Pd$_{2}$IrRu (R3m) was studied in DFT-r2SCAN, where its Fermi-level DOS projected onto Ru 4d orbitals (per eV per Ru atom) equals 1.55, its Fermi-level DOS projected onto Ir 5d orbitals (per eV per Ir atom) equals 1.12 and its Fermi-level DOS projected onto Pd 4d orbitals (per eV per Pd atom) equals 0.86.

Within DFT-r2SCAN, Nb$_{3}$HfSc$_{2}$N$_{6}$ (C2/m) is found to have a Fermi-level DOS projected onto Sc 3d orbitals (per eV per Sc atom) of 0.24, a Fermi-level DOS projected onto Hf 5d orbitals (per eV per Hf atom) of 0.11, a Fermi-level DOS projected onto Nb 4d orbitals (per eV per Nb atom) of 0.74 and a Fermi-level DOS projected onto N 2p orbitals (per eV per N atom) of 0.11.

Within DFT-r2SCAN, AlIn$_{2}$Zr (P4/mmm) is found to have a Fermi-level DOS projected onto Zr 4d orbitals (per eV per Zr atom) of 0.85, a Fermi-level DOS projected onto In 5s orbitals (per eV per In atom) of 0.067, a Fermi-level DOS projected onto In 5p orbitals (per eV per In atom) of 0.25 and a Fermi-level DOS projected onto Al 3p orbitals (per eV per Al atom) of 0.13.

NiCoFe$_{4}$ (C2/m) was studied in DFT-r2SCAN, where its Fermi-level DOS projected onto Fe 3d orbitals (per eV per Fe atom) equals 0.66, its Fermi-level DOS projected onto Co 3d orbitals (per eV per Co atom) equals 0.23 and its Fermi-level DOS projected onto Ni 3d orbitals (per eV per Ni atom) equals 0.84.

Ga$_{9}$Co$_{3}$Ca$_{2}$ (C2/c) was studied in DFT-r2SCAN, where its Fermi-level DOS projected onto Ca 3d orbitals (per eV per Ca atom) equals 0.30, its Fermi-level DOS projected onto Co 3d orbitals (per eV per Co atom) equals 0.77, its Fermi-level DOS projected onto Ga 4s orbitals (per eV per Ga atom) equals 0.027 and its Fermi-level DOS projected onto Ga 4p orbitals (per eV per Ga atom) equals 0.21.

SnGaInAg (Pmm2) was studied in DFT-r2SCAN, where its Fermi-level DOS projected onto Ag 4d orbitals (per eV per Ag atom) equals 0.056, its Fermi-level DOS projected onto In 5s orbitals (per eV per In atom) equals 0.095, its Fermi-level DOS projected onto In 5p orbitals (per eV per In atom) equals 0.30, its Fermi-level DOS projected onto Ga 4s orbitals (per eV per Ga atom) equals 0.11, its Fermi-level DOS projected onto Ga 4p orbitals (per eV per Ga atom) equals 0.30 and its Fermi-level DOS projected onto Sn 5s orbitals (per eV per Sn atom) equals 0.070.

Within DFT-r2SCAN, Sc2Co3Ni (P63/mmc) is found to have a Fermi-level DOS projected onto Sc 3d orbitals (per eV per Sc atom) of 0.37, a Fermi-level DOS projected onto Co 3d orbitals (per eV per Co atom) of 0.50 and a Fermi-level DOS projected onto Ni 3d orbitals (per eV per Ni atom) of 0.50.

SnMnAu$_{2}$ (P4/mmm) was studied in DFT-r2SCAN, where its Fermi-level DOS projected onto Au 5d orbitals (per eV per Au atom) equals 0.056, its Fermi-level DOS projected onto Mn 3d orbitals (per eV per Mn atom) equals 0.26, its Fermi-level DOS projected onto Sn 5s orbitals (per eV per Sn atom) equals 0.078 and its Fermi-level DOS projected onto Sn 5p orbitals (per eV per Sn atom) equals 0.33.